DFT results

At the GGA-PBEsol level, half-Heusler ZrPtSn (uniaxial [001] strain of -3%) shows a minimum optical phonon frequency ω_min at the Γ point (imaginary modes negative) of 169.4 cm-1. At the GGA-PBEsol level, Heusler VRu2Si (under 5 GPa) (remark: not the ground state) shows a minimum optical phonon frequency ω_min at the Γ point (imaginary modes negative) of 246.9 cm-1. According to PET-OMat-S (machine-learned potential), monoclinic MgAgAl4 (space group C2/m) (+0.8% (001) biaxial strain) has a minimum optical phonon frequency ω_min at the Γ point (imaginary modes negative) of 76.66 cm-1. According to EAM (force field), tetragonal Ta2W2Ti (space group I4mm) has a minimum optical phonon frequency ω_min at the Γ point (imaginary modes negative) of 95.18 cm-1. At the HSE level, tetragonal In3TiRh4 (space group P4/mmm) shows a minimum optical phonon frequency ω_min at the Γ point (imaginary modes negative) of 104.1 cm-1. At the PET-OMAD-S+D3(BJ) (machine-learned potential) level, rhombohedral ordered Cd0.4Hg0.2Zn0.4Se (space group R3m) shows a minimum optical phonon frequency ω_min at the Γ point (imaginary modes negative) of 20.18 cm-1. According to MACE-MPA-0 (machine-learned potential), Cu2ZnSiS2Se2 (space group Fmm2) (-3% biaxial strain in the (001) plane, other dimensions held) has a minimum optical phonon frequency ω_min at the Γ point (imaginary modes negative) of 64.39 cm-1. According to DFT-LDA, monoclinic ordered BiSeI0.5Br0.5 (space group Pm) has a minimum optical phonon frequency ω_min at the Γ point (imaginary modes negative) of 40.70 cm-1.